PET-OMAD-S+D3(BJ) (machine-learned potential) run on Y3InGa3AlN8 (Pm, no. 6), [001] axis strained uniaxially by +1% finished: volume = 13.8 Å³ per atom
PET-OMat-S (machine-learned potential) run on Ba2ZrPbO6 (Fm-3m, no. 225) finished: volume = 15.7 Å³ per atom
DFT (r2SCAN) run on In2NAs (R3m, no. 160), [0001] axis strained uniaxially by -2% finished: lattice constant a = 3.922 Å, lattice constant c = 38.40 Å, density = 6.204 g/cm³, mean distance to the nearest neighbour = 2.315 Å, shortest distance from In to its first shell of neighbours = 2.150 Å, longest distance from In to its first shell of neighbours = 2.569 Å
DFT (PBE) run on Nb4CO3 (Pmmm, no. 47), at the lattice parameters of Nb4CN3 (remark: doubtful: the k-mesh, or the interpolation on it, may be too coarse) finished: density of states within about 0.2 eV of the Fermi level = 0.515 states/eV per atom
vdW-DF-C09 run on Na4AsBr (I4/mmm, no. 139), biaxially strained by -3% in the (001) plane, cell otherwise fixed finished: lowest optical phonon at the zone centre (negative if imaginary) = 33.61 cm⁻¹
DFT-LDA run on Cs3IBr2 (P-6m2, no. 187) finished: energy of formation = -2.11 eV per atom
DFT (PBEsol) run on In5Al2N7 (C2, no. 5), (001) in-plane biaxial strain of -0.8% finished: mean electron mass = 0.08 electron masses
PET-OMat-S (machine-learned potential) run on CdHgZn2Te4 (I-4, no. 82) finished: lowest optical phonon at the zone centre (negative if imaginary) = 33.90 cm⁻¹